DFT results

Calculations on Cl_O–F_i in m-ZrO2 (charge 0, on the O site with 3 Zr at 2.05 to 2.16 Å, atom: Zr with 6 O at 2.05 to 2.34 Å, 1 F at 2.35 Å and 1 Cl at 2.90 Å, 2.2 Å from the defect) with PBEsol ΔSCF on r2SCAN geometries (remark: such values missed their lab check, which had only other elements) yield a core-level Zr 3d binding-energy shift (relative to the perfect crystal) of 0.30 eV.